DFT results

r²SCAN run on missing O atom with 2 H atoms added, near the boundary of amorphous La2O3 on amorphous SiO2, 0.5 angstroms inside the La2O3 (amorphous) from interface 1 (remark: one site in one model; a metastable level in HSE06; the passivant doesn't stay bonded at the defect; includes a wider rearrangement of the stack; an unsure charge correction; the same calculation in HSE06 missed its lab check) finished: +4/+3 CTL referenced to the VBM of amorphous La2O3 = 2.98 eV, +3/+2 CTL referenced to the VBM of amorphous La2O3 = 0.52 eV